Computed values

DFT (r2SCAN) predicts that H_i in the interface region of Al2O3 on As-terminated GaAs(001) (8.8 Å into the GaAs from interface 1, the upper As-terminated (001) face of GaAs against Al2O3, bonded to 1 As + 1 Ga at charge +1, bonded to 1 Ga at charge -1) (remark: one site in one model; shallow levels aren't counted) has a stable charge state q at EF = EV (GaAs) of 1 e and a charge state with the lowest formation energy for EF at the CBM of GaAs of -1 e.

TASK gives a •As≡Ga3 dangling bond with an added F, near the interface of HfO2 on GaAs(110) (1.1 Å into the GaAs from interface 2, the lower (110) face of GaAs against HfO2) (remark: one site in one model; shallow levels aren't counted; a lower structure may be missing; the passivant doesn't stay bonded at the defect; the defect moves or rebonds away from this site; its depth differs with its charge) a stable charge state q at EF = EV (GaAs) of -1 e and a charge state with the lowest formation energy for EF at the CBM of GaAs of -2 e.